According to r2SCAN with HSE06 band edges, the nitrogen self-interstitial in GaAlN₂ (Pmc2₁) (remark: further charges may be stable) has an unpaired-spin count for q = +3 of 0.00, an unpaired-spin count for q = +2 of 1, an unpaired-spin count for q = +1 of 2, an unpaired-spin count for q = 0 of 1 and an unpaired-spin count for q = -1 of 0.00. At the r2SCAN with HSE06 band edges level, Co on Mg's site in CaMg2N2 (P-3m1) shows an unpaired-spin count for q = +2 of 5, an unpaired-spin count for q = +1 of 4, an unpaired-spin count for q = 0 of 3 and an unpaired-spin count for q = -1 of 2. According to r2SCAN with HSE06 band edges, antisite oxygen on the nitrogen sublattice in Hf₃O₃N₂ (Cm) (site 2a at 0.82 0 0.06) (remark: further charges may be stable) has an unpaired-spin count for q = +1 of 0.00 and an unpaired-spin count for q = 0 of 1. At the r2SCAN+rVV10 with HSE06 band edges level, vanadium on the indium site in AgIn₂SbTe₂ (Cmc2₁) (remark: further charges may be stable) shows an unpaired-spin count for q = 0 of 2. According to r2SCAN with HSE06 band edges, silicon on the vanadium site in CaV₂O₆ (C2/m) (remark: further charges may be stable) has an unpaired-spin count for q = 0 of 1 and an unpaired-spin count for q = -1 of 0.00. According to r2SCAN with HSE06 band edges, C on O's site in Bi2Pt2O7 (Fd-3m) (site 48f at 0.42 0.12 0.12) (remark: further charges may be stable) has an unpaired-spin count for q = 0 of 0.00 and an unpaired-spin count for q = -1 of 1. According to r2SCAN with HSE06 band edges, a missing phosphorus atom in BaGe₂P₂ (P4₂mc) has an unpaired-spin count for q = +1 of 0.00, an unpaired-spin count for q = 0 of 1 and an unpaired-spin count for q = -1 of 0.00. At the r2SCAN with HSE06 band edges level, the yttrium self-interstitial in Y₂MoO₃(SeO₃)₃ (P1̄) shows an unpaired-spin count for q = +3 of 0.00, an unpaired-spin count for q = +1 of 0.00 and an unpaired-spin count for q = 0 of 1.